We ran optB86b-vdW on neutral antisite Mg on the In sublattice (site 1 of 2) in In2 Mg3 O8 Sn1 (space group Cm) (28 atoms per supercell, pure elements as reference) (remark: doubtful: it includes the strain energy of another functional's geometry) and found that its formation energy is -0.33 eV.

We ran HSE06 on the (100) face of In1 Ni2 Pu2 (space group P4/mbm) (7.1 Å thick film) (remark: not the ground state; doubtful: it includes the strain energy of another functional's geometry) and found that its γ_surf is 1.17 J m⁻².

We ran HSE06 on Mg1 Pd1 Zn1 Zr1 (space group F4̄3m) and found that its N(E) within ~0.2 eV of EF is 0.395 states/eV per atom and its mean Fermi speed is 4.812 10⁵ m/s.

We ran r2SCAN on Bi1 Li2 Te4 Y1 (space group P2/m) and found that its calculated largest spacing between adjacent energy levels near the Fermi level is 1.620 eV and its calculated occupied-unoccupied gap is 1.620 eV.